Simulation summary

formation of HfBr* and HBr* from HfBr2* and H* on the silicon-terminated HfSi(210) surface (indexed with b < c < a) by rev-vdW-DF2 (remark: the saddle is mainly another motion than the bond's breaking) => length of the breaking Hf-Br bond in the transition state 3.90 Å, transition-state Br–H distance for the bond being formed 1.50 Å, absolute value of the transition-state imaginary frequency, frozen slab 302 cm⁻¹, net charge on the adsorbate at the saddle point (Bader partitioning) 0.29 e, ZPE correction to Ea,fwd -0.05 eV